First-principles data

Within B3LYP-D4/C-PCM with no outer waters, the aqueous species Zr(C<sub>2</sub>H<sub>4</sub>NO<sub>2</sub>)(C<sub>2</sub>H<sub>5</sub>NO<sub>2</sub>)(OH)(H<sub>2</sub>O)<sub>3</sub>²⁺ (pentagonal bipyramidal, singlet, ligand bound by 1 amine N and 2 carboxyl O, protonated at amine N; ligand, in any protonation state: glycinate) is found to have a Zr–O(carboxy) bond length, shortest of 2.120 Å, a Zr–O(ligand carboxyl) bond length (max.) of 2.171 Å, a Zr–N(amine) bond length of 2.350 Å, a Zr–OH bond length of 1.930 Å, a shortest Zr–O(water) distance of 2.258 Å and a largest Zr–O<sub>w</sub> bond distance of 2.322 Å.